Calculated properties

Formula  Symmetry  Case  Functional  Lowest q = 0 optical phonon frequency ν_opt (minus sign if imaginary) [1/cm]
Ti3Ta3Al2  R32  -  EAM (force field)  62.01
NaN3  R-3m  at 3 GPa  PET-OMat-S (machine-learned potential)  141.0